Computed values

* TiRu₂Pt₂Al₃ [P4mm, no. 99]: MACE-MPA-0 (machine-learned potential) lowest optical phonon at the zone centre (negative if imaginary) 62.50 cm⁻¹
* Li₅PS [P4/mmm, no. 123], +0.8% strain applied along the [001] axis: r2SCAN+D3(BJ)-ATM energy relative to the unstrained cell 0.179 meV/atom, uniaxial stress, positive in tension 0.519 GPa
* hcp aluminium: HISS density of states within about 0.2 eV of the Fermi level 0.350 states/eV per atom, mean Fermi velocity 17.09 10⁵ m/s
* ZrTa2C [Cmmm], +1% biaxial strain in the (001) plane: HISS density of states within about 0.2 eV of the Fermi level 0.458 states/eV per atom, mean Fermi velocity 4.733 10⁵ m/s, energy relative to the unstrained cell 5.039 meV/atom, mean in-plane stress, positive in tension 4.777 GPa